## amorphous InGaZnO$_{4}$ with a low mass density of 5.53 g cm⁻³, In atom (bonded to 6 O; 3.89 Å from the defect) at an O vacancy holding one H (charge -1; as H on metal; the missing O was bonded to 2 In and 1 Zn; nearest metals Zn at 1.7 Å, In at 1.7 Å, In at 2.3 Å, Zn at 3.2 Å and In at 3.3 Å)
r2SCAN results
remark: such values missed their lab check, which had only other elements; a learned potential made the glass; metals trap two of the electrons, and in HSE06 such forms are almost never as stable as charge +1; the sign means little, as η is near 1
C_Q (e²qQ/h) of ¹¹⁵In: 322 MHz
asymmetry parameter of the nuclear quadrupole interaction: 0.97